Computed values

monoclinic Pt7Co3 [C2/m]
functional: r2SCAN
site magnetic moment (max.): 2.27 μB
saturation magnetisation μ_0M_s: 0.72 T
abs(P(EF)): 25 %
magnetic energy difference ΔE = E_other − EFM (lowest-energy other order): 30 meV per magnetic atom

orthorhombic SnCo5Fe2 [Pbam]
functional: r2SCAN
site magnetic moment (max.): 3.05 μB
saturation magnetisation μ_0M_s: 1.68 T
abs(P(EF)): 55 %
magnetic energy difference ΔE = E_other − EFM (lowest-energy other order): 142 meV per magnetic atom

LuNi5 [P6/mmm]
functional: r2SCAN
site magnetic moment (max.): 0.52 μB
saturation magnetisation μ_0M_s: 0.30 T
abs(P(EF)): 52 %
magnetic energy difference ΔE = E_other − EFM (lowest-energy other order): 26 meV per magnetic atom

triclinic MoAl8Ca3O16 [P1]
functional: r2SCAN
remark: the magnetic order is undecided
site magnetic moment (max.): 2.10 μB
saturation magnetisation μ_0M_s: 0.16 T
magnetic energy difference ΔE = E_other − EFM (lowest-energy other order): -1 meV per magnetic atom

monoclinic Co3Ca4O10 [P2_1/c]
functional: r2SCAN
remark: the magnetic order is undecided
site magnetic moment (max.): 0.78 μB
saturation magnetisation μ_0M_s: 0.18 T
magnetic energy difference ΔE = E_other − EFM (lowest-energy other order): -1 meV per magnetic atom

monoclinic LiAg7P8O28 [C2]
functional: r2SCAN
site magnetic moment (max.): 0.44 μB
saturation magnetisation μ_0M_s: 0.00 T

Sr6Ca2Co5Fe3O24 [P2]
functional: r2SCAN
site magnetic moment (max.): 2.92 μB
saturation magnetisation μ_0M_s: 0.66 T
abs(P(EF)): 17 %
magnetic energy difference ΔE = E_other − EFM (lowest-energy other order): 10 meV per magnetic atom

monoclinic MnZr15Si16 [C2]
functional: LDA
site magnetic moment (max.): 2.66 μB
saturation magnetisation μ_0M_s: 0.06 T
abs(P(EF)): 13 %
magnetic energy difference ΔE = E_other − EFM (lowest-energy other order): 10 meV per magnetic atom

BaVSi2O7 [Cmcm]
functional: r2SCAN+U
site magnetic moment (max.): 0.71 μB
saturation magnetisation μ_0M_s: 0.00 T
magnetic energy difference ΔE = E_other − EFM (lowest-energy other order): -2 meV per magnetic atom

Ac6NpO12 [R-3]
functional: r2SCAN
remark: the magnetic order is undecided
site magnetic moment (max.): 1.05 μB
saturation magnetisation μ_0M_s: 0.03 T
magnetic energy difference ΔE = E_other − EFM (lowest-energy other order): 0.0 meV per magnetic atom

tetragonal Ga3PdHg8Cu4S16 [I-4]
functional: r2SCAN
site magnetic moment (max.): 0.72 μB
saturation magnetisation μ_0M_s: 0.00 T
magnetic energy difference ΔE = E_other − EFM (lowest-energy other order): -74 meV per magnetic atom

hexagonal Ru3Ni3Ta2 [P-6m2]
functional: r2SCAN
remark: the magnetic order is undecided
site magnetic moment (max.): 0.29 μB
saturation magnetisation μ_0M_s: 0.10 T
abs(P(EF)): 5 %
magnetic energy difference ΔE = E_other − EFM (lowest-energy other order): 3 meV per magnetic atom

orthorhombic FeSiB [Pnnm]
functional: r2SCAN
site magnetic moment (max.): 1.54 μB
saturation magnetisation μ_0M_s: 0.00 T
abs(P(EF)): 0.00 %

TiBe15Si16As32 [I-4]
functional: r2SCAN
remark: the magnetic order is undecided
site magnetic moment (max.): 1.22 μB
saturation magnetisation μ_0M_s: 0.02 T
magnetic energy difference ΔE = E_other − EFM (lowest-energy other order): 0.0 meV per magnetic atom

monoclinic OsRb4O4 [C2/m]
functional: r2SCAN
site magnetic moment (max.): 0.81 μB
saturation magnetisation μ_0M_s: 0.00 T
magnetic energy difference ΔE = E_other − EFM (lowest-energy other order): -1 meV per magnetic atom

monoclinic VIn7Cu16O32 [C2]
functional: r2SCAN+U
site magnetic moment (max.): 0.88 μB
saturation magnetisation μ_0M_s: 0.00 T
magnetic energy difference ΔE = E_other − EFM (lowest-energy other order): -6 meV per magnetic atom

LiMoO3 [Cc]
functional: r2SCAN+U
remark: the magnetic order is undecided
site magnetic moment (max.): 0.49 μB
saturation magnetisation μ_0M_s: 0.00 T
magnetic energy difference ΔE = E_other − EFM (lowest-energy other order): 0.0 meV per magnetic atom

Fe3PdN [Pm-3m]
functional: r2SCAN
site magnetic moment (max.): 2.70 μB
saturation magnetisation μ_0M_s: 1.80 T
abs(P(EF)): 80 %
magnetic energy difference ΔE = E_other − EFM (lowest-energy other order): 111 meV per magnetic atom

cubic BiHgTi6 [Pm-3]
functional: r2SCAN
site magnetic moment (max.): 0.52 μB
saturation magnetisation μ_0M_s: 0.00 T
abs(P(EF)): 0.00 %
magnetic energy difference ΔE = E_other − EFM (lowest-energy other order): -11 meV per magnetic atom

cubic Ni2Mg [Fd-3m]
functional: r2SCAN+rVV10
site magnetic moment (max.): 0.33 μB
saturation magnetisation μ_0M_s: 0.18 T
abs(P(EF)): 32 %
magnetic energy difference ΔE = E_other − EFM (lowest-energy other order): 5 meV per magnetic atom

Mg5Ti13O30 [Pm]
functional: r2SCAN
remark: the magnetic order is undecided
site magnetic moment (max.): 0.44 μB
saturation magnetisation μ_0M_s: 0.04 T
abs(P(EF)): 85 %

monoclinic VMn2SbO6 [P2_1/c]
functional: r2SCAN+U
site magnetic moment (max.): 4.20 μB
saturation magnetisation μ_0M_s: 0.00 T
magnetic energy difference ΔE = E_other − EFM (lowest-energy other order): -22 meV per magnetic atom

Ba4Al5 [P63/mmc]
functional: r2SCAN
remark: the magnetic order is undecided
site magnetic moment (max.): 0.06 μB
saturation magnetisation μ_0M_s: 0.03 T
abs(P(EF)): 25 %

TiFeGe [P-62m]
functional: r2SCAN
site magnetic moment (max.): 2.29 μB
saturation magnetisation μ_0M_s: 0.00 T
abs(P(EF)): 0.00 %
magnetic energy difference ΔE = E_other − EFM (lowest-energy other order): -92 meV per magnetic atom

orthorhombic TiMnCuS4 [Imma]
functional: r2SCAN
site magnetic moment (max.): 3.71 μB
saturation magnetisation μ_0M_s: 0.37 T
abs(P(EF)): 94 %
magnetic energy difference ΔE = E_other − EFM (lowest-energy other order): 22 meV per magnetic atom

triclinic MoW12Sc7O48 [P1]
functional: r2SCAN
remark: the magnetic order is undecided
site magnetic moment (max.): 1.52 μB
saturation magnetisation μ_0M_s: 0.03 T
magnetic energy difference ΔE = E_other − EFM (lowest-energy other order): 0.0 meV per magnetic atom

orthorhombic RhFeZnO4 [Imma]
functional: r2SCAN+U
site magnetic moment (max.): 4.00 μB
saturation magnetisation μ_0M_s: 0.00 T
magnetic energy difference ΔE = E_other − EFM (lowest-energy other order): -6 meV per magnetic atom

rhombohedral IrIn6O12 [R-3]
functional: r2SCAN+rVV10
site magnetic moment (max.): 1.14 μB
saturation magnetisation μ_0M_s: 0.00 T
magnetic energy difference ΔE = E_other − EFM (lowest-energy other order): -5 meV per magnetic atom

rhombohedral Co3FeGe [R-3m]
functional: r2SCAN
site magnetic moment (max.): 3.06 μB
saturation magnetisation μ_0M_s: 1.49 T
abs(P(EF)): 4 %
magnetic energy difference ΔE = E_other − EFM (lowest-energy other order): 92 meV per magnetic atom

tetragonal Ga2Co5Mn [I4/mmm]
functional: r2SCAN
site magnetic moment (max.): 3.26 μB
saturation magnetisation μ_0M_s: 1.31 T
abs(P(EF)): 41 %
magnetic energy difference ΔE = E_other − EFM (lowest-energy other order): 5 meV per magnetic atom

Sr2FePdO6 [I4/m]
functional: r2SCAN
site magnetic moment (max.): 2.98 μB
saturation magnetisation μ_0M_s: 0.00 T
abs(P(EF)): 0.00 %
magnetic energy difference ΔE = E_other − EFM (lowest-energy other order): -15 meV per magnetic atom

cubic ZrCu6O8 [Fm-3m]
functional: r2SCAN
site magnetic moment (max.): 0.56 μB
saturation magnetisation μ_0M_s: 0.00 T
magnetic energy difference ΔE = E_other − EFM (lowest-energy other order): -80 meV per magnetic atom